DFT results

| compound | space group | case | theory | remark | result |
|---|---|---|---|---|---|
| rock-salt CsCl | Fm-3m | neutral H interstitial, 32-atom cell | DFT-PBEsol | - | net spin moment of the cell 1 μB; largest spin moment on one atom 0.234 μB |
| NbCo3 | P63/mmc | Ti substituting for Nb, 1 in 6 | DFT (LDA) | doubtful: the average over energy may be far from the value at the Fermi level itself, and can even change the other way | density of states within about 0.4 eV of the Fermi level 1.285 states/eV per atom |
| CaBiS$_2$F | No. 129 | 2D slab, N = 2 layers | r2SCAN+D3(BJ)-ATM | - | electron affinity 4.21 eV |
| Ti$_4$Nb$_3$Al$_9$ | No. 123 | neutral vacancy on the Nb sublattice (VNb) (site 2 of 2), 32-atom simulation cell | DFT (LDA) | - | density of states within about 0.4 eV of the Fermi level 0.690 states/eV per atom |
| cubic RbCdF3 | Pm-3m | neutral Cd vacancy, 40-atom cell | DFT-r2SCAN | doubtful | net spin moment of the cell 2 μB |
| ordered Si$_{0.5}$Sn$_{0.125}$Ge$_{0.375}$ | No. 11 | - | DFT-PBEsol | - | energy of formation 0.06 eV per atom |
| TaReSi$_4$ | No. 12 | - | WC | doubtful: it includes the strain energy of another functional's geometry | energy of formation -0.47 eV per atom |
| PdNiSi$_2$ | No. 11 | - | DFT-PBE | doubtful: it includes the strain energy of another functional's geometry | energy of formation -0.44 eV per atom |
| B$_2$NAs | No. 12 | O at the N position (ON), doped with 25% oxygen, biaxially strained by +3% in the ordered crystal's own (010) plane | LAK | doubtful: the k-mesh, or the interpolation on it, may be too coarse | density of states within about 0.4 eV of the Fermi level 0.101 states/eV per atom |
| TiWCu4 | F-43m | Ta substituting for W, 12.5% Ta | DFT-PBE | - | lattice constant a 6.852 Å; mean distance from the doped site to its 16 nearest neighbours 2.896 Å; change in volume per atom 0.468 % |
| TaWMoP3 | P3m1 | (11-20) surface, 4.8 Å film | DFT-r2SCAN | - | density of states within about 0.2 eV of the Fermi level 0.427 states/eV per atom |
| SnSi$_5$C$_6$ | No. 156 | - | GFN1-xTB (tight binding) | - | shear modulus (Hill average) 124.3 GPa; Young's modulus (Hill average) 309.1 GPa; elastic constant C11 397.1 GPa; elastic constant C12 127.8 GPa |
| ordered SnS$_{0.5}$Se$_{0.5}$(11$\bar{2}$0) surface | No. 166 | 6.3 Å slab | DFT-PBE | - | work function 4.18 eV |
| ordered SnPtS$_{3.5}$Se$_{0.5}$ | No. 8 | 2D slab, 1 layer thick | PBE+D3(BJ) | doubtful | electron affinity 4.69 eV |
| ordered Al$_{0.6}$Ga$_{0.4}$P$_{0.6}$As$_{0.4}$ | No. 8 | - | PET-OMat-S (machine-learned potential) | - | volume 21.9 Å³ per atom |
| TiSiN$_2$O | No. 4 | - | RPBE | doubtful: it includes the strain energy of another functional's geometry | energy of formation -1.49 eV per atom |